crystal; system; functional; remark; result
two-atom system of uncharged S and Pt in free space; lowest state identified, spin-unrestricted SCF; scalar-relativistic r2SCAN; -; "S² expectation value at an internuclear distance of 1.3 Å 2.01; S² expectation value at an internuclear distance of 1.4 Å 2.02; S² expectation value at an internuclear distance of 1.5 Å 2.02; S² expectation value at an internuclear distance of 1.6 Å 2.02; S² expectation value at an internuclear distance of 1.8 Å 2.02; S² expectation value at an internuclear distance of 2 Å 2.02"
amorphous silicon oxycarbide with 9% C and no H (modelled as Si42C10O64); reaction Si-C + NH3 → Si-NH2 + H-C of one molecule with one Si-C bond, at one 1.89 Å bond picked as typical, with the attacked Si bonded to 2 O and 2 C, and the leaving C to 4 Si at angles of 84°, 103° and 112° to the bond; r2SCAN on r2SCAN+rVV10 geometries; "barely checked against measurements; the glass is a bond-switching model; other bonds change too; probably about 0.2 eV too low, to judge by coupled cluster on molecules; includes the molecule's move from another atom, where it may react more easily"; activation energy relative to the molecule's lowest-energy state next to the bond 3.04 eV
H2* → 2 H* on Mo(111); -; RPBE//rev-vdW-DF2; not checked against measurements; reaction energy at infinite separation of the adsorbed species -0.90 eV
CHC* → C2* + H* on Si-precovered Co/Si-terminated CoSi(100) (13.7 Si/nm²); in-plane cell area 1.17 nm²; RPBE//rev-vdW-DF2; "not checked against measurements; the surface itself rearranges; the layer rearranges into a higher form than its reference, and a lower one may exist"; reaction energy at infinite separation of the adsorbed species 0.63 eV
bare W(110) versus methylated amorphous SiO2 (a model of SiOCH), with 2.8 Si-CH3 and 1.4 OH per nm²; "initial uptake of bis(ethylcyclopentadienyl)ruthenium after the inhibitor bis(dimethylamino)dimethylsilane (100 Pa; a layer with a one-molecule gap in each cell wherever it stays, which leaves SiOCH with none), precursor at 10 Pa"; transition-state theory on r2SCAN+rVV10 (no better than guessing on published processes); "this method missed its lab check on sticking probabilities; first steps on ideal surfaces, not a film's selectivity; one patch of a glass that a learned potential made; the limits are for a further step that takes 1 s or no time; the slab may have a lower form; this approach missed its lab check on selectivity; uptake on SiOCH may be too high; uptake on W(110) may be too high"; "minimum log10 ratio of the uptake rate on W(110) to that on SiOCH at 150 °C 18.8; upper limit of log10(R_W(110)/R_SiOCH) for uptake at 150 °C 22.8"
W(110) (clean surface); "HfCl4 adsorbed on a full inhibitor layer of hexanethiol (bound by HexSH → C6H13S* + ½ H2; 6.1 per nm²), less one molecule per cell,, surface cell area 1.48 nm², p = 10 Pa"; transition-state theory on optB88-vdW//r2SCAN+rVV10; "not checked against measurements; the reference layer relaxed to a lower form; with estimated vibrations"; log10 θ_mol,eq (fractional, non-reactive) at 250 °C -7.2
gaseous HfH(NMe2)2; name: bis(dimethylamido)hydridohafnium; ωB97X-D3(BJ); -; vibrational zero-point energy 4.591 eV
gaseous GeH2(OMe2); name: (dimethyl ether)dihydridogermanium; binary-encounter-Bethe (BEB) theory on Hartree-Fock orbitals with an ωB97M-V threshold; not checked against measurements; "total electron-impact ionization cross section at 10 eV 0.715 Å²; total electron-impact ionization cross section at 12 eV 1.55 Å²; total electron-impact ionization cross section at 15 eV 2.88 Å²; total electron-impact ionization cross section at 20 eV 5.27 Å²; total electron-impact ionization cross section at 30 eV 8.84 Å²; total electron-impact ionization cross section at 50 eV 11.5 Å²"
two-atom system of uncharged Ar and Re in free space; lowest electronic state obtained, classical binary collision, repulsive part of the potential only, energy in the centre-of-mass frame; scalar-relativistic r2SCAN; not checked against measurements; "σ_MT(E = 100 eV) 4.24 Å²; σ_MT(E = 300 eV) 2.62 Å²; σ_MT(E = 1000 eV) 1.42 Å²; σ_MT(E = 3000 eV) 0.733 Å²"
AlN; nickel on the aluminum site (NiAl), net spin moment: 3 μB for charge 0, 2 μB for charge -1; HSE06; such barriers missed their lab check, and real ones can be far lower; "ΔE_b for hole capture, q = -1 (classical, from potential energy curves along the configuration coordinate) 1.04 eV; nonradiative hole capture barrier in the Marcus approximation, charge state -1 before capture 0.88 eV"
low-cristobalite SiO2(101) with 4.9 single silanol groups per square nanometre; "reaction O-Hf(NEtMe)3* + H2 → O-HfH(NEtMe)2* + HNEtMe (co-reactant's ligand exchange; following O-H* + Hf(NEtMe)4 → O-Hf(NEtMe)3* + HNEtMe; the grafted Hf is bonded to one O and one OH of the surface), A = 1.63 nm² per surface cell"; transition-state theory on HSE06-D3(BJ)//r2SCAN+rVV10; "r2SCAN+rVV10 missed its lab check on barriers; a lower path may exist; the products lie above the transition state"; "log10(rate/s⁻¹) per free site from the gas at 1 Torr, 100 °C -10.3; log10(rate/s⁻¹) per free site from the gas at 1 Torr, 200 °C -7.3; log10(rate/s⁻¹) per free site from the gas at 1 Torr, 300 °C -5.5; log10(rate/s⁻¹) per free site from the gas at 1 Torr, 400 °C -4.1"
CCCCC* → CCC* + C2* over the Si-terminated (011) facet of IrSi (b < a < c); -; harmonic transition-state theory on optB88-vdW//rev-vdW-DF2; the same calculation in rev-vdW-DF2 missed its lab check on barriers; "log10 of the rate constant of the forward reaction in s⁻¹ at 200 °C -2.7; log10 of the rate constant of the forward reaction in s⁻¹ at 300 °C -0.1; log10 of the rate constant of the forward reaction in s⁻¹ at 400 °C 1.7; log10(k_rev/s⁻¹) at 300 °C, per site at unit coverages 4.1"